Computed values

Crystal; Space group; Method; Formation enthalpy [eV atom⁻¹]
Na2HgSnS4; Pmn21; DFT-r2SCAN; -0.79